Simulation summary

orthorhombic BaSi2, +1.5% strain along [001], no Poisson relaxation
functional: GGA-PBEsol
remark: doubtful
⟨ε∞⟩: 13.63
n∞ (orientational average): 3.692

LaTe2 (C2/m, monoclinic), +1.5% strain along [100], no Poisson relaxation
functional: r2SCAN meta-GGA
remark: doubtful
⟨ε∞⟩: 10.66
n∞ (orientational average): 3.265

Ag3Al2GaO6 (C2/m, monoclinic)
functional: GGA-PBEsol
⟨ε∞⟩: 6.116
n∞ (orientational average): 2.473

orthorhombic Ta3N5
functional: GGA-PBEsol
⟨ε∞⟩: 10.85
n∞ (orientational average): 3.294

Na3TaSe4 (I-42m, tetragonal), under an applied pressure of 3 GPa
functional: r2SCAN meta-GGA
⟨ε∞⟩: 3.845
n∞ (orientational average): 1.961
optical birefringence (extraordinary minus ordinary): -0.017

GaPbIO6 (P312, trigonal), biaxially strained by -0.5% in the (0001) plane
functional: DFT-LDA
⟨ε∞⟩: 4.531
n∞ (orientational average): 2.129

LiMgP (P63mc, hexagonal)
functional: HLE16
⟨ε∞⟩: 6.204
n∞ (orientational average): 2.491
optical birefringence (extraordinary minus ordinary): 0.039

Mg2GeSiP4 (I-4, tetragonal)
functional: AK13
⟨ε∞⟩: 6.691
n∞ (orientational average): 2.587

YTlSe2 (R-3m, rhombohedral)
functional: AM05
⟨ε∞⟩: 8.153
n∞ (orientational average): 2.855
optical birefringence (extraordinary minus ordinary): 0.126

La2InGaO6 (R-3, rhombohedral)
functional: GGA-PBEsol
⟨ε∞⟩: 5.001
n∞ (orientational average): 2.236
optical birefringence (extraordinary minus ordinary): -0.102

BaZnO2 (Cmcm, orthorhombic)
functional: r2SCAN+D4
⟨ε∞⟩: 4.126
n∞ (orientational average): 2.031

K3BrCl2F6 (C2/m, monoclinic)
functional: GGA-PBEsol
⟨ε∞⟩: 2.167
n∞ (orientational average): 1.472